Computed values

Within RPBE//rev-vdW-DF2, the reaction SiBr2Cl2* → SiBr2Cl* + Cl* on Si-terminated tetragonal WSi2(112) (remark: not checked against measurements) is found to have a surface reaction energy ΔE, each adsorbate in its own cell of -1.49 eV.
An O atom (bonded to 4 In; 2.81 Å from the defect) at interstitial H (charge -1; as a hydroxyl; nearest metals In at 2.5 Å, Zn at 2.6 Å, In at 2.7 Å, In at 2.9 Å and In at 2.9 Å) in amorphous ternary oxide containing indium and zinc in a mole ratio of 2 to 1 was studied in r2SCAN (remark: such values missed their lab check; a learned potential made the glass; it may ionize in a larger cell; metals trap two of the electrons, and in HSE06 such forms are almost never as stable as charge +1; includes a lasting rearrangement of the glass), where its ¹⁷O quadrupolar coupling constant C_Q equals 2.00 MHz and its asymmetry η<sub>Q</sub> of the quadrupole coupling tensor equals 0.74.